- Mg$_3$ZnSe$_4$ (P$\bar{4}$3m): HLE16 m$_e$* 0.27 m_e
- Ba$_2$GaTaO$_6$ (Fm$\bar{3}$m): DFT-LDA (remark: doubtful: it includes the strain energy of another functional's geometry) formation energy from the elements -3.17 eV per atom
- Rb5AgO2Te (P4/mmm): r²SCAN average volume per atom 34.1 A^3/atom
- Mg$_2$Zn$_3$S$_4$Te (R3m): GGA-PBEsol (remark: without LO-TO splitting) maximum zone-center phonon frequency (no LO-TO splitting) 392 cm^-1
- Nb$_3$N$_2$ (R$\bar{3}$c): r²SCAN lattice constant a 5.262 Å, unit-cell parameter c 15.55 Å, crystallographic density D$_x$ 8.196 g cm⁻³, mean NN distance 2.139 Å
- B$_5$PAsSb$_3$ (R3m), biaxially strained by -0.75% in the (10$\bar{1}$0) plane: HSE calculated band gap 1.04 eV
- LaRh3Al2 (P6/mmm), on the lattice of LaAg3Al2: PBEsol+DMFT largest long-lived d-shell local moment in the paramagnetic state 0.074 μB, maximum instantaneous local moment of a d shell 1.205 μB, quasiparticle mass renormalisation 1.132
- Nb8Cu (I4/mmm): PET-OMat-S (machine-learned potential) Hill shear modulus 37.22 GPa, Young's modulus (Voigt–Reuss–Hill average) 104.0 GPa, elastic stiffness coefficient c$_{11}$ 227.7 GPa, elastic stiffness coefficient c$_{12}$ 144.3 GPa, elastic stiffness coefficient c$_{13}$ 136.7 GPa, elastic stiffness coefficient c$_{33}$ 237.3 GPa
- beta-lutetium pyrosilicate: r²SCAN mean interatomic distance between lutetium and its 6 nearest neighbouring atoms 2.225 Å
- rosiaite-type calcium metaantimonate, biaxially strained by -1.5% in the (0001) plane: mBJ calculated direct gap E$_g$,dir 5.187 eV
- RbHgScF$_6$ (P312), +1.2% uniaxial deformation along [11$\bar{2}$0]: r²SCAN average volume per atom 19.2 A^3/atom
- Cu$_6$InSb (P$\bar{6}$m2): HSE electronic density of states near the Fermi level (within about 0.2 eV) 0.206 states/eV per atom